Computed values

According to r2SCAN+rVV10, HfMgSc2Te6 [Fdd2] has a crystallographic density Dx of 5.90 g/cm³ and a cohesive energy of 4.38 eV atom⁻¹.
At the r2SCAN meta-GGA level, AsHfNi [P-6m2] (no spin) shows a crystallographic density Dx of 11.18 g/cm³, a cohesive energy of 5.50 eV atom⁻¹ and an electronic DOS g(EF) of 0.56 per eV per atom.